Cd2TeO5 (space group C2/c), (100) surface by r2SCAN meta-GGA → surface energy 0.85 J/m²
AgSe2 (space group Pa-3) by r2SCAN+rVV10 → shear modulus 20 GPa, Young's modulus 54 GPa
NaAlS2 (space group I-42d) by r2SCAN meta-GGA → shear modulus 14 GPa, Young's modulus 38 GPa
monoclinic lithium carbonate by DD-r2SCANH → excess of the least direct gap over the band gap by DD-r2SCANH 0.13 eV
Sc8C3N (space group R-3m) by r2SCAN meta-GGA → volume 17.2 Å³ per atom
BaCo3(P2O7)2 (space group P21/c) by r2SCAN+U → largest atomic moment 2.64 μB, magnetisation 0.00 T, lead of parallel spins over the best other order -2 meV per magnetic atom
Cs4KLiGa2F12 (space group R-3m) by r2SCAN meta-GGA → shear modulus 16 GPa, Young's modulus 43 GPa
LiPt7 (space group Fm-3m) by r2SCAN meta-GGA → shear modulus 85 GPa, Young's modulus 228 GPa
Hf4GaC2 (space group P63/mmc), (0001) surface by r2SCAN meta-GGA → surface energy 1.91 J/m²
RhSb2 (space group P21/c), (11-1) surface by r2SCAN meta-GGA → surface energy 1.16 J/m²
Sr2GeSe2S2 (space group Ama2) by r2SCAN meta-GGA → lattice thermal conductivity along a at 300 K by the Boltzmann equation in r2SCAN 0.92 W/(m K), lattice thermal conductivity along b at 300 K by the Boltzmann equation in r2SCAN 0.90 W/(m K), lattice thermal conductivity along c at 300 K by the Boltzmann equation in r2SCAN 0.93 W/(m K), free path beyond which half of the heat is carried at 300 K by the Boltzmann equation in r2SCAN 18.5 nm, mean lattice thermal conductivity with one isotope of each element at 300 K by the Boltzmann equation in r2SCAN 0.93 W/(m K), share of the heat-carrying phonons' scattering that is by four-phonon collisions at 300 K by the Boltzmann equation in r2SCAN 9.7 %
GdCo3B2 (space group P6/mmm) by r2SCAN meta-GGA → shear modulus 134 GPa, Young's modulus 330 GPa